{"compound": "4H-zinc monosulfide", "system": "boron replacing zinc (site 2 of 2), 1 in 16", "method": "LMBJ", "remark": "doubtful: the moment doesn't fit the electron count, so bands are partly filled on this k-mesh", "net spin moment of the cell [μB]": 0.778, "largest spin moment on one atom [μB]": 0.156}
{"compound": "Ba2Cd2Cu2S5", "space_group": "#12", "system": "nickel replacing copper, 1 in 6", "method": "Hartree-Fock", "net spin moment of the cell [μB]": 1, "largest spin moment on one atom [μB]": 0.979}
{"compound": "O10Te2V2Zn", "space_group": "#2", "system": "neutral oxygen vacancy (site 1 of 5), 30-atom cell", "method": "r²SCAN", "net spin moment of the cell [μB]": 2}
{"compound": "stannite copper cadmium tin selenide", "space_group": "#121", "system": "tungsten replacing tin, 1 in 4", "method": "r2SCAN+D3(BJ)-ATM", "net spin moment of the cell [μB]": 1.926, "largest spin moment on one atom [μB]": 1.215}
{"compound": "Br6MnNa2Pb", "space_group": "#146", "system": "neutral lead-on-bromine antisite (site 2 of 2), 30-atom cell", "method": "r2SCAN+rVV10", "net spin moment of the cell [μB]": 16, "largest spin moment on one atom [μB]": 4.598}
{"compound": "AsGa7P6", "space_group": "#160", "system": "germanium replacing gallium (site 6 of 7), 1 in 21", "method": "HSE06", "remark": "doubtful", "net spin moment of the cell [μB]": 0.500, "largest spin moment on one atom [μB]": 0.060}
{"compound": "Cu4Ga3O8Sc", "space_group": "#10", "system": "cadmium replacing gallium (site 3 of 3), 1 in 6", "method": "GGA-PBEsol", "net spin moment of the cell [μB]": 1, "largest spin moment on one atom [μB]": 0.098}
{"compound": "2H-barium nickel trioxide", "system": "cadmium replacing nickel, 1 in 6", "method": "SOGGA", "remark": "doubtful: the moment doesn't fit the electron count, so bands are partly filled on this k-mesh", "net spin moment of the cell [μB]": 1.849, "largest spin moment on one atom [μB]": 0.156}
{"compound": "Cd5STe5Zn", "space_group": "#25", "system": "neutral cadmium interstitial, 24-atom cell", "method": "GGA-PBEsol", "remark": "doubtful", "net spin moment of the cell [μB]": 0.200, "largest spin moment on one atom [μB]": 0.049}
{"compound": "In3Te4", "space_group": "#166", "system": "chromium replacing indium (site 1 of 2), 1 in 12", "method": "HSE06", "net spin moment of the cell [μB]": 3.55, "largest spin moment on one atom [μB]": 3.800}
{"compound": "ordered InP0.4Sb0.6", "space_group": "#8", "system": "lead replacing indium (site 3 of 5), 1 in 15", "method": "r²SCAN", "remark": "doubtful", "net spin moment of the cell [μB]": 0.285, "largest spin moment on one atom [μB]": 0.048}
{"compound": "Fe25Ir2", "space_group": "R3m", "system": "far pair", "method": "HSE06", "remark": "doubtful", "net spin moment of the cell [μB]": 73.5}
{"compound": "chalcopyrite magnesium germanium diarsenide", "system": "vanadium replacing magnesium, 1 in 10", "method": "r2SCAN+rVV10", "net spin moment of the cell [μB]": 3, "largest spin moment on one atom [μB]": 2.360}
{"compound": "pyrite-type GeN2", "system": "rhodium replacing germanium, 1 in 16", "method": "HLE17", "net spin moment of the cell [μB]": 0.996, "largest spin moment on one atom [μB]": 0.272}
{"compound": "Cd4HgSe6Zn", "space_group": "#156", "system": "silver replacing cadmium (site 3 of 4), 1 in 16", "method": "SOGGA", "remark": "doubtful: the moment doesn't fit the electron count, so bands are partly filled on this k-mesh", "net spin moment of the cell [μB]": 0.554, "largest spin moment on one atom [μB]": 0.066}
{"compound": "Ca2N3Nb", "space_group": "#36", "system": "neutral interstitial hydrogen, 36-atom cell", "method": "LDA", "net spin moment of the cell [μB]": 0.936, "largest spin moment on one atom [μB]": 0.227}
{"compound": "CuSiO3", "space_group": "Pmma", "system": "P substituting for Si, 25% P", "method": "rev-vdW-DF2", "remark": "not the ground state", "net spin moment of the cell [μB]": 3, "largest spin moment on one atom [μB]": 0.513}
{"compound": "MgSnC2O6", "space_group": "R-3", "system": "Ga substituting for C, 1 in 14", "method": "AM05", "net spin moment of the cell [μB]": 1, "largest spin moment on one atom [μB]": 0.125}
{"compound": "antifluorite dilithium oxide", "system": "hydrogen replacing oxygen, 1 in 16", "method": "r²SCAN", "net spin moment of the cell [μB]": 1, "largest spin moment on one atom [μB]": 0.027}
{"compound": "MgY2HfO6", "space_group": "R3", "system": "neutral Y vacancy (site 2 of 2), 40-atom cell", "method": "r2SCAN+D3(BJ)-ATM", "net spin moment of the cell [μB]": 3, "largest spin moment on one atom [μB]": 0.669}
{"compound": "3R-moly disulfide", "space_group": "#160", "system": "iodine replacing sulfur (site 2 of 2), 1 in 32", "method": "r2SCAN+D3(BJ)", "net spin moment of the cell [μB]": 1, "largest spin moment on one atom [μB]": 0.218}
{"compound": "antifluorite dimagnesium silicide", "system": "zirconium replacing magnesium, 1 in 32", "method": "r²SCAN", "remark": "doubtful: the moment doesn't fit the electron count, so bands are partly filled on this k-mesh", "net spin moment of the cell [μB]": 1.727, "largest spin moment on one atom [μB]": 0.543}
{"compound": "BaO2 (barium dioxide)", "space_group": "#64", "system": "neutral barium vacancy (site 1 of 2), 24-atom cell", "method": "AM05", "net spin moment of the cell [μB]": 2, "largest spin moment on one atom [μB]": 0.280}
{"compound": "pyrochlore indium digermanate", "system": "rhenium replacing germanium, 1 in 8", "method": "r²SCAN", "net spin moment of the cell [μB]": 3}